With r2SCAN meta-GGA, we obtain for Al1 In1 O4 Zn1 (Cmcm, orthorhombic) a lattice thermal conductivity along the most conductive direction at room temperature (r2SCAN) of 20.78 W/(m K).

Calculations on Ag1 Ge2 O12 Sc2 Sr2 V1 (Ibca, orthorhombic) with r2SCAN meta-GGA yield a lattice thermal conductivity along the most conductive direction at room temperature (r2SCAN) of 3.22 W/(m K).